Simulation summary

With r²SCAN, we obtain for Y₂VIr₄Ge₃ (P4̄m2) a resistivity times mean free path along worst axis of 113 ×10⁻¹⁶ Ω m².
With r²SCAN+U, we obtain for Rb₂Ni₃RhF₁₂ (R3̄m) a resistivity times mean free path along worst axis of 82.7 ×10⁻¹⁶ Ω m² and a spin polarisation of current of 100 %.